First-principles data

Formula & Symmetry & Case & Theory & Remark & Result \\
\hline
BaNiO3-type BaZrSe$_{3}$ & - & point defect V$_\text{Ba}^{0}$, Ba-rich regime & r2SCAN+rVV10 & Another defect let the crystal relax to a form that is 21 meV per atom lower, so the crystal is unstable at 0 K, and these numbers are for the undistorted form & energy of formation with atoms fixed at their unrelaxed positions 6.79 eV; ΔM$_{net}$ 0.0 Bohr magnetons \\
Ag$_{3}$PSe$_{4}$ & Pmn2$_{1}$, #31 & point defect Li$_\text{i}$, at the chemical potential limit most favorable to the defect & r2SCAN with HSE06 band edges & further charges may be stable & formation energy for E$_{F}$ in the middle of the band gap 0.83 eV \\
BaAg2Sn2 & I4/mmm & dilute Al solute & DFT (r2SCAN) & it replaces Ag; with a chemical potential of -0.04 eV for the replaced atom & heat of solution with respect to the pure elemental solute -0.07 eV \\
BiInTeS2 & P21/m & F on Te's site, in the growth that favours it most & r2SCAN+rVV10 with HSE06 band edges & - & formation energy for E$_{F}$ in the middle of the band gap 0.33 eV \\
Cu$_{10}$Hg$_{3}$Zn$_{2}$Sn$_{5}$S$_{20}$(20$\bar{1}$) & C2, #5 & top layer S, then Zn, from the bulk band edges & DFT (r2SCAN) & - & ionisation energy 5.6 eV \\
ordered Sr$_{0.8}$Ca$_{0.2}$O & I4/m, #87 & point defect V$_\text{O}^{0}$, O-rich growth, Wyckoff site 2b at x = 0, y = 0, z = 0.5 & DFT (r2SCAN) & - & energy of formation with atoms fixed at their unrelaxed positions 7.05 eV; ΔM$_{net}$ 0.0 Bohr magnetons \\
LiSiB6 & Cmce & (001) surface, ending in LiB2 over B, from the bulk band edges & DFT (r2SCAN) & - & electron affinity 3.5 eV \\
Zr$_{2}$GeAsTe$_{2}$ & P$\bar{4}$m2, #115 & - & r2SCAN+rVV10 & - & heat of formation -1.0 eV atom⁻¹ \\